Computed values

formula  space group  system  theory  remark  result
cubic Y2O3  #206  oxygen-site nitrogen (N_{O}), charge 0, spin 1/2, about C1 symmetry, nucleus: Y with 5 O at 2.22 to 2.33 Å and 1 N at 2.42 Å, 2.42 Å from the atom with the most spin  r²SCAN on HSE06 geometries  the isotropic part lacks core polarization  isotropic part of the ⁸⁹Y hyperfine tensor -27.1 MHz; axial component b of the ⁸⁹Y hyperfine tensor (where A∥ = a + 2b) -8.10 MHz
GaN:Nd (33.3 cat%), layered hexagonal structure with the layers fixed flat  -  relaxed lattice parameters and positions (zero stress), one Ga32Nd16N48 SQS, no configurational averaging  DFT (r2SCAN)  not checked against measurements  relative energy (wurtzite phase = 0) 294.3 meV per formula unit
α-cristobalite SiO2 (101) with silanol number α_OH = 4.9 nm⁻² (single silanols)  -  Cl atom (in BCl2; bonded to B; one of 2 alike) of the adsorbed product of the step O-H* + BCl3 → O-BCl2* + HCl, surface coverage 0.61 nm⁻²  HSE06 ΔSCF on r²SCAN+rVV10 geometries  not checked against measurements; the product may have lower forms  Cl 2p3/2 binding energy shift relative to Cl bonded to B in gas-phase BCl3 -0.95 eV
α-AlF3(01-12) with an added AlF3 monomer  -  reaction Al* + 3 F* + 2 SiCl4(g) → AlFCl2(g) + 2 SiFCl3(g) at the added Al atom (originally bonded to 5 F), 1.92 nm² supercell  r²SCAN+rVV10  this method missed its lab check on which materials etch  ΔE_overall per atom removed 2.86 eV
reaction Ti(N(CH3)2)(NH2)(Cp)* → Ti(HN(CH3)2)Cp(NH)* on N/Ti-terminated TiN(100)  -  -  optB88-vdW//rev-vdW-DF2  this method puts whole depositions too far uphill  energy change of the surface reaction, each species adsorbed on its own 1.14 eV
CH3CH2CH2CH2(ads) → CH3CH2CH2CH(ads) + H(ads) on the Ir(111) surface  -  -  rev-vdW-DF2  this method missed its lab check  E_a from the adsorbed reactant 0.35 eV
gaseous MoO2Cl  -  name: chlorodioxomolybdenum  binary-encounter-Bethe (BEB) theory on Hartree-Fock orbitals with an ωB97M-V threshold  not checked against measurements; Hartree-Fock's electronic state may differ from DFT's  Maxwellian electron-impact ionization rate coefficient at T_e = 2 eV 1.2e-16 m³/s; Maxwellian electron-impact ionization rate coefficient at T_e = 3 eV 1.2e-15 m³/s; Maxwellian electron-impact ionization rate coefficient at T_e = 5 eV 9e-15 m³/s; Maxwellian electron-impact ionization rate coefficient at T_e = 10 eV 5.4e-14 m³/s
free-standing HfO2 slab (parent phase: cubic Fm-3m, orientation: (110), cation layers: 12)  -  bare slab, symmetry preserved  LDA on r²SCAN+rVV10 geometries  not checked against measurements; keeps its phase only while its symmetry is held  surface energy per unit area (mean of both faces) 1.75 J m⁻²; E_rel (reference: bulk monoclinic P21/c) 492.3 meV per cation; absolute vacuum-level difference between the two surfaces 0.00 eV
clean amorphous InGaZnO4 surface  -  Ti atom (in C6H18N3Ti; bonded to 3 N, and to O of the surface) of reacted Ti(NMe2)4 (split into C6H18N3Ti (on O and Zn) and C2H6N (on Ga)), surface coverage 0.86 nm⁻²  r²SCAN ΔSCF on r²SCAN+rVV10 geometries  its lab check passed, but had no case like this; one small patch, and a learned potential made the glass; its calibration, in a metal, may not carry over; other products may be lower; less sure, as electrons probably drifted into a level that the hole pulls down; less sure for a transition metal in a compound  Ti 2p3/2 core-electron binding energy (CEBE) from the adsorbate-free substrate's vacuum level on a scale anchored to one measured line 462.63 eV
clean Mo(110) surface  -  reaction MoCl5 → MoCl5* (between the inhibitors) at a full inhibitor layer of pivalic acid (bound by tBuCOOH → C5H9O* + O* + ½ H2; 2.6 per nm²), surface cell area 1.54 nm²  rev-vdW-DF2//r²SCAN+rVV10  not checked against measurements; other bonds change too  ΔE, separated reactants → adsorbed products -1.34 eV
O-deficient site (V_O) with 2 H added, close to the a-Al2O3/a-InGaZn4O7 interface  -  1.0 angstroms inside the InGaZn4O7 (amorphous) from interface 1  DFT (r2SCAN)  one site in one model; a lower structure may be missing; the passivant doesn't stay bonded at the defect; not checked against measurements  E_bind(2 H) referenced to free atoms, positive for binding, at E_F = E_V of a-InGaZn4O7 8.03 eV; total binding energy with respect to 2 isolated H atoms (positive = stable), Fermi level at the middle of the a-InGaZn4O7 band gap 6.71 eV; total energy gain from adding 2 free H atoms, with the Fermi level at the bottom of the conduction band of amorphous InGaZn4O7 5.39 eV
amorphous mixed oxide of indium, gallium and zinc in the atomic proportions 4:2:3  -  O atom (bonded to 3 In and 1 Zn; 3.06 Å from the defect) at an O vacancy holding one H (charge -1; as H on metal; the missing O was bonded to 2 In and 2 Ga; nearest metals In at 1.5 Å, Zn at 1.7 Å, In at 2.3 Å, Ga at 2.8 Å and Ga at 3.7 Å)  DFT (r2SCAN)  such values missed their lab check; a learned potential made the glass; metals trap two of the electrons, and in HSE06 such forms are almost never as stable as charge +1  ¹⁷O NMR quadrupolar coupling parameter C_Q 2.02 MHz; electric-field-gradient (EFG) asymmetry η 0.49
formation of adsorbed Cp and SiH3 from adsorbed cyclo[CH(SiH3)CHCHCHCH] on silicon-terminated hexagonal MoSi2(10-11)  -  -  r²SCAN+rVV10//rev-vdW-DF2  the same calculation in rev-vdW-DF2 missed its lab check; the surface itself rearranges  E_a from the adsorbed reactant 1.58 eV; E_a,app (from the gas-phase reactant) 0.22 eV
a free-standing (001) film of 6 cation layers cut from β (C2/m) Ga2O3  -  indexed on a 12.2 × 3.0 × 5.8 Å cell, 2×1 cell, with 2 NH3 taken up on each face per 37 Å² cell  r²SCAN+rVV10  not checked against measurements; sensitive to the arrangement of H  average Bader charge on the cations of cation plane 1, counting from the surface of higher vacuum energy 1.91 e; average Bader charge on the cations of cation plane 2, counting from the surface of higher vacuum energy 1.95 e; average Bader charge on the cations of cation plane 3, counting from the surface of higher vacuum energy 1.96 e; average Bader charge on the cations of cation plane 4, counting from the surface of higher vacuum energy 1.96 e; average Bader charge on the cations of cation plane 5, counting from the surface of higher vacuum energy 1.96 e; average Bader charge on the cations of cation plane 6, counting from the surface of higher vacuum energy 1.92 e
SiC  #186  Mo_Si at the Si core of the basal-plane 90° Shockley partial dislocation, 4H polytype, Burgers vector 1/3⟨1-100⟩, line along ⟨11-20⟩, glide plane (0001), core structure: glide set, with the double-period reconstruction, one defect per 12.3 Å of line  HSE06 on r²SCAN geometries  not checked against measurements  ε(0/-1) − E_VBM in the bulk 3.08 eV
P2O5-SiO2 glass with an atomic ratio Si:P of 8:1 (model composition Si32P4O74)  -  one CH4 molecule, energetically preferred site in one glass model, centered 3.19 Å from the nearest atom of the unperturbed network, closest approach H–O at 2.63 Å  PBE0-D3(BJ) on r²SCAN+rVV10 geometries  not checked against measurements; the glass is a bond-switching model  dissolution energy (referenced to the free gas, negative if favorable) -0.35 eV
Hf2Si2O5N2 glass  -  reaction Si-N + H2O → Si-OH + H-N of one molecule with one Si-N bond, attack at Si bearing 2 O and 2 N, one 1.69 Å bond chosen as representative, leaving N attached to 3 Si with its other bonds 120° and 151° from it  r²SCAN+rVV10  barely checked against measurements; a learned potential made the glass; other bonds change too; probably about 0.2 eV too low, to judge by coupled cluster on molecules; the search is unsure in glasses with a metal; includes the molecule's move from another atom, where it may react more easily; the attacked bond doesn't fully break  barrier height from the molecule's lowest-energy configuration adjacent to the bond 3.02 eV
F/Si(100)-(2×1) with F-Si-Si-F dimers  -  etch step (*Si)SiF3 + HCl(g) → *SiH + SiClF3(g) (HCl breaking the last Si-Si back bond; once the site has reacted with 2 F2), cell area 1.18 nm²  RPBE//r²SCAN+rVV10  r2SCAN+rVV10 missed its lab check on barriers; may include the relief of strain in an etched pit  backward barrier from the surface-bound products 3.53 eV
reaction Ti(N(CH3)2)2* → Ti(N(CH3)2)* + N(CH3)2* on Si-terminated TiSi(210) (axes b < c < a)  -  -  harmonic transition-state theory on RPBE//rev-vdW-DF2  the saddle has no imaginary mode on a rigid slab  200 °C forward rate constant, log10(k/s⁻¹) 3.1; 300 °C forward rate constant, log10(k/s⁻¹) 5.0; 400 °C forward rate constant, log10(k/s⁻¹) 6.4; log10 of the reverse rate constant in s⁻¹ at 300 °C, per site at unit coverages 13.1
Al3Sc(111) surface Al vacancy (L12, Al/Sc-terminated)  -  bulk-terminated surface  DFT (r2SCAN)  not checked against measurements  effective formation energy (stoichiometric bulk reference, 300 °C) 1.03 eV
rutile-phase TiO2 with 2 substitutional Ge on the Ti sublattice per 8-formula-unit supercell  -  SG Cm, 1 SQS cell, unstressed  r²SCAN+rVV10  not checked against measurements  fraction of O character at the top of the valence band 0.99; fractional contribution of titanium to the conduction band edge 0.83; fractional contribution of oxygen to the conduction band edge 0.09; fractional contribution of germanium to the conduction band edge 0.07
dicobalt hexacarbonyl tert-butylacetylene adsorbed on fluorinated monoclinic ZrO2(-111), with 18.0 F per nm²  -  non-dissociative adsorption, θ = 0.75 nm⁻²  r²SCAN+rVV10  the surface is metastable, as it has a lower form  net atoms-in-molecules (Bader) charge on the adsorbate 0.06 e; vacuum level shift ΔE_vac due to adsorption -0.31 eV
hydroxylated wurtzite ZnO(0001) with a bridging OH density of 5.6 × 10¹⁴ cm⁻²  -  Al atom (in AlCl2; bonded to 2 Cl, and to 2 O of the surface) of the adsorbed product of the step O-H* + AlCl3 → O-AlCl2* + HCl, surface coverage 0.92 nm⁻²  r²SCAN ΔSCF on r²SCAN+rVV10 geometries  its lab check passed, but had no case like this; the slab has an unscreened polarization field; the slab's own field lowers the top's lines by roughly 0.2 eV against the substrate's; its calibration, in a metal, may not carry over; the product may have lower forms  Al 2p3/2 core-electron binding energy (CEBE) from the adsorbate-free substrate's vacuum level on a scale anchored to one measured line 77.48 eV
regular Al-O bond near the interface of Al2O3 on As-terminated In0.5Ga0.5As(001)  -  1.0 Å into the amorphous Al2O3 from interface 1, the upper As-terminated (001) face of In0.5Ga0.5As against Al2O3, total charge 0, reaction: Al-O + H2 → Al-H + H-O  RPBE + transition-state theory with a kT/h prefactor  one path at one site in one model; the bonds that change differ from those named; not checked against measurements  log10 of the ZPE-corrected forward rate constant in s⁻¹ at 125 °C -15.6; log10 of the ZPE-corrected forward rate constant in s⁻¹ at 400 °C -3.7; log10 k_−1 (k_−1 in s⁻¹, reverse step, ZPE-corrected) at 125 °C 9.9; log10 k_−1 (k_−1 in s⁻¹, reverse step, ZPE-corrected) at 400 °C 11.4
the gas-phase ion-pair formation e⁻ + IrMeF3 → IrF3⁻ + CH3⁺ + e⁻  -  -  B2GP-PLYP-D3(BJ)//ωB97X-D3(BJ)  not checked against measurements; a ground state's spin is unsure  thermodynamic threshold (T = 0 K) 8.95 eV
thermal atomic layer deposition of RhAl from sequential pulses of Rh(acac)3 and AlH(CH3)2 on the Al/Rh-terminated RhAl(110) surface  -  doses: 10 Pa for 2 s then 100 Pa for 10 s, with 5 s purges, acac: acetylacetonate  a mean-field microkinetic model on RPBE//rev-vdW-DF2 (worse than guessing on published processes)  this model missed its lab check; the model has no sink for the precursor's carbon, so any that stays limits growth; no growth of RhAl, with solid C favoured; that may be false, as this functional puts deposition too far uphill; not yet steady  net growth per cycle (GPC) of Al at 300 °C 0.035 atoms/nm²; net growth per cycle (GPC) of Rh at 300 °C 0.00 atoms/nm²
clean (110) surface of RuAl  -  C atom (in CH3Zn; bonded to 3 H and Zn) of reacted ZnMe2 (split into CH3Zn (on Ru) and CH3 (on Al and Ru)), surface coverage 1.00 nm⁻²  PBEsol ΔSCF on r²SCAN+rVV10 geometries  not checked against measurements; other products may be lower  core-level C 1s binding-energy shift (relative to C bonded to 3 H and Zn in gaseous ZnMe2, after adding the adsorbate-free surface's work function) -1.81 eV
amorphous Ga-Zn oxide (Ga:Zn = 2:1)  -  O atom (bonded to 2 Ga and 1 Zn at 1.81 to 2.07 Å), defect-free, quenched sample 2  HSE06 on r²SCAN geometries  such values missed their lab check; a learned potential made the glass  ¹⁷O NMR quadrupolar coupling parameter C_Q 5.60 MHz
Si–H bond breaking by F⁻ attack on Si(GeH3)2(SiH3)-H in water (cluster model for SiGe)  -  1 M etchant, 3 more waters treated explicitly, associative channel  ωB97M-V/C-PCM//B3LYP-D4  this method missed its lab check  Gibbs energy change ΔG for forming the prereaction complex from the separated reactants at 25 °C 46.7 kJ/mol; Gibbs energy of activation Δ‡G for TS1 measured from the isolated reactants (formation of the Si-F bond, 25 °C) 48.0 kJ/mol; free energy of the adduct intermediate relative to the isolated reactants at 25 °C 41.7 kJ/mol; relative Gibbs energy of TS2 (Si-H cleavage and H transfer, 25 °C, separated reactants = 0) 128.6 kJ/mol; G_rel of the product complex (25 °C, reference: infinitely separated reactants) -18.6 kJ/mol
the gas-phase dissociation HfMe4 → HfMe3 + CH3  -  -  PBE0-D3(BJ)//ωB97X-D3(BJ)  not checked against measurements  bond dissociation energy at 0 K 3.43 eV
AlCl3 adsorbed on a free monolayer of MoSe2  -  coverage 0.66 per nm², intact  ωB97M-V//r²SCAN+rVV10  not checked against measurements  energy of adsorption from half an isolated Al2Cl6 molecule -0.16 eV
amorphous GaZnO_x (Ga/Zn = 1/1)  -  O atom (bonded to 2 Ga and 1 Zn; 3.28 Å from the defect) at an O vacancy (charge +2; the missing O was bonded to 2 Ga and 1 Zn; nearest metals Zn at 2.7 Å, Ga at 2.7 Å, Ga at 3.1 Å, Zn at 3.7 Å and Ga at 3.8 Å)  DFT (r2SCAN)  such values missed their lab check; a learned potential made the glass  ¹⁷O NMR quadrupolar coupling parameter C_Q 5.71 MHz; electric-field-gradient (EFG) asymmetry η 0.33